Simulation summary

low-density amorphous InGaZnO4 (5.24 g/cm³), O atom (bonded to 1 In, 1 Ga and 1 Zn; 2.56 Å from the defect) at an O vacancy holding one H (charge -1; as H on metal; the missing O was bonded to 1 In, 1 Ga and 1 Zn; nearest metals In at 1.5 Å, Ga at 1.7 Å, Zn at 1.9 Å, Zn at 3.4 Å and Zn at 3.4 Å)
functional: r2SCAN
remark: such values missed their lab check; a learned potential made the glass; metals trap two of the electrons, and in HSE06 such forms are almost never as stable as charge +1
¹⁷O C_Q: 4.83 MHz
EFG asymmetry parameter η: 0.41